compound; space group; system; theory; vacuum work function [eV]; experiment
Pd₅Te₆ (101̄) surface; No. 12; -; DFT (r2SCAN); 5.00; -
Bi₂SbSe₄ (201̄) surface; No. 12; -; r2SCAN+rVV10; 4.00; -
Pd₈Ge₂Si (201) surface; No. 12; -; DFT (r2SCAN); 4.60; -
In₄RhPr (110) surface; No. 63; -; r2SCAN+rVV10; 3.88; -
Mg3Ir2P2; C2/m; (31-1) surface; DFT (r2SCAN); 3.71; -
AlPtO₄ (100) surface; No. 109; -; DFT (r2SCAN); 7.11; -
hexagonal HfB₂ (101̄1) surface; -; -; DFT (r2SCAN); 4.28; HfB2 (P6/mmm): work function = 3.54 eV (extrapolated to 0 K from linear high-temperature dependence)
Sc₃SiS₂ (103) surface; No. 71; -; DFT (r2SCAN); 3.42; -
Nb3Al2C; P4132; (211) surface; DFT (r2SCAN); 3.78; -
Sc3Se; Cmcm; (023) surface; DFT (r2SCAN); 3.46; -
NbZr₂C (112̄) surface; No. 12; -; DFT (r2SCAN); 3.53; -
MgSb (102) surface; No. 129; -; DFT (r2SCAN); 3.99; -
Pt₃Si (111̄) surface; No. 12; -; DFT (r2SCAN); 5.31; -
Fe6Co; R-3m; (01-12) surface; DFT (r2SCAN); 3.79; -
MoNi8; I4/mmm; (301) surface; DFT (r2SCAN); 5.04; -
Sn₂Ag₂Ba (102) surface; No. 139; -; DFT (r2SCAN); 3.46; -